Density: theory against experiment

### NaLi2BP2O8 (P-1)
| source | value | notes |
|---|---|---|
| r²SCAN+rVV10 | 2.73 g/cm³ | calculated |
| r²SCAN | 2.69 g/cm³ | calculated |
| experiment | 2.684 g/cm³ | triclinic, single crystal, from X-ray cell |

### CaMnF6 (R-3)
| source | value | notes |
|---|---|---|
| r²SCAN+U | 3.13 g/cm³ | calculated |
| HSE | 2.769 g/cm³ | calculated |
| r²SCAN | 3.14 g/cm³ | calculated |
| experiment | 3.07 g/cm³ | LiSbF6 type, powder, X-ray density |

### CaGa2Se4 (Fddd)
| source | value | notes |
|---|---|---|
| r²SCANh | 4.63 g/cm³ | calculated |
| HSE | 4.59 g/cm³ | calculated |
| r²SCAN | 4.62 g/cm³ | calculated |
| experiment | 4.68 g/cm³ | BaIn2Se4 type, directly measured density |

### matlockite-type BiOCl
| source | value | notes |
|---|---|---|
| r²SCAN | 7.53 g/cm³ | calculated |
| GGA-PBEsol | 7.815 g/cm³ | calculated |
| rev-vdW-DF2 | 7.64 g/cm³ | calculated |
| experiment | 7.72 g/cm³ | tetragonal, 298 K |
| experiment | 7.717 g/cm³ | tetragonal, E0_1 type |
| experiment | 7.76 g/cm³ | bismoclite, calculated from unit cell, X-ray density |
| experiment | 7.7 g/cm³ | bismoclite, calculated from X-ray cell |

### Al(OH)2F (P21/c)
| source | value | notes |
|---|---|---|
| r²SCAN+rVV10 | 2.89 g/cm³ | calculated |
| experiment | 2.81 g/cm³ | zharchikhite, single crystal, measured specific gravity |

### LaB6 (Pm-3m)
| source | value | notes |
|---|---|---|
| GGA-PBEsol | 4.8 g/cm³ | calculated |
| r²SCAN | 4.726 g/cm³ | calculated |
| GGA-PBE | 4.72 g/cm³ | calculated |
| experiment | 4.76 g/cm³ | cubic, 298 K |

### alpha-AlAsO4
| source | value | notes |
|---|---|---|
| HSE | 3.229 g/cm³ | calculated |
| GGA-PBEsol | 3.305 g/cm³ | calculated |
| GGA-PBE | 3.149 g/cm³ | calculated |
| experiment | 3.32 g/cm³ | alarsite |
| experiment | 3.359 g/cm³ | trigonal |
| experiment | 3.25 g/cm³ | trigonal, 298 K |
| experiment | 3.36 g/cm³ | trigonal, 293 K, X-ray density |

### α-TiBr3
| source | value | notes |
|---|---|---|
| r²SCAN+rVV10 | 4.26 g/cm³ | calculated |
| PBE+D3(BJ) | 4.504 g/cm³ | calculated |
| rev-vdW-DF2 | 4.453 g/cm³ | calculated |
| experiment | 4.4 g/cm³ | - |
| experiment | 4.24 g/cm³ | rhombohedral, X-ray diffraction |

### UNTe (P4/nmm)
| source | value | notes |
|---|---|---|
| GGA-PBE | 9.93 g/cm³ | calculated |
| r²SCAN+rVV10 | 10.31 g/cm³ | calculated |
| r²SCAN | 9.6 g/cm³ | calculated |
| experiment | 10.24 g/cm³ | PbFCl type, measured directly, not X-ray density, direct density measurement |

### K2NiF4-type Ca2GeO4
| source | value | notes |
|---|---|---|
| GGA-PBEsol | 4.422 g/cm³ | calculated |
| HSE | 4.407 g/cm³ | calculated |
| r²SCAN | 4.42 g/cm³ | calculated |
| experiment | 4.42 g/cm³ | K2NiF4 type, 298 K, X-ray density, X-ray powder diffraction |

### CsPr(SO4)2 (Pnna)
| source | value | notes |
|---|---|---|
| r²SCAN | 4.13 g/cm³ | calculated |
| experiment | 4.2 g/cm³ | orthorhombic, single crystal, directly measured density |
| experiment | 4.236 g/cm³ | orthorhombic, single crystal, X-ray density |

### Ti-umbite (K2TiSi3O9·H2O)
| source | value | notes |
|---|---|---|
| r²SCAN | 2.7 g/cm³ | calculated |
| experiment | 2.701 g/cm³ | powder, calculated from X-ray cell, X-ray diffraction |